Computed values

compound	space group	case	method	result
ScWC₂	P6₃/mmc	-	r²SCAN	atomic volume 11 Å³ per atom
Lu4Pt3GeO14	R-3m	no spin	r2SCAN+U	ρ 10.44 g/cm3
TaCu₃	P4/mmm	-	PBEsol	magnetic moment per atom 0.0 μ_B/atom
TlYSe₂	R3̄m	-	HSE06	computed minimum direct band gap 2.58 eV; computed band gap including spin-orbit coupling 1.63 eV
RbNaMgCl₄	Pnma	temperature: 300	Boltzmann equation in r2SCAN	r2SCAN direction-averaged lattice thermal conductivity κ_L at 300 K 0.57 W/(m·K); lattice thermal conductivity along the least conductive direction at 300 K (BTE, r2SCAN) 0.49 W/(m·K); κ_ph anisotropy ratio (max/min, 300 K, r2SCAN-BTE) 1.45; mean fractional phonon linewidth at T = 300 K from r²SCAN Boltzmann transport calculations 7.85 %; coherence fraction κ_C/(κ_P + κ_C) at 300 K from r2SCAN BTE calculations 34.04 %
calcium chromate(V)	C2/c	-	PBEsol	atomic volume 12 Å³ per atom
RuGa2Al	P42/mnm	-	r²SCAN	formation energy from the elements -0.4 eV atom⁻¹
Ag2HgSiTeS3	Cm	-	G0W0@r2SCAN, with spin-orbit coupling where it matters, averaged at 300 K, over all directions	mean effective mass of conduction electrons from one-shot GW 0.22 m0